Computed values

When La3YAl4O12 (Im-3m) is calculated with DFT-LDA (remark: doubtful: it includes the strain energy of another functional's geometry), the E_mix (ref. LaAlO3 and YAlO3, both Pm-3m) is 3.208 meV atom⁻¹.

We ran TPSS on LaYAl2O6 (P4/mmm, no. 123) (remark: doubtful: it includes the strain energy of another functional's geometry) and found that its E_mix (ref. LaAlO3 and YAlO3, both Pm-3m) is 4.069 meV atom⁻¹.

We ran GGA-PBE on LaY3Al4O12 (Im-3m, no. 229) (remark: doubtful: the cell and its end members may not have kept one structure) and found that its E_mix (ref. LaAlO3 and YAlO3, both Pm-3m) is 2.974 meV atom⁻¹.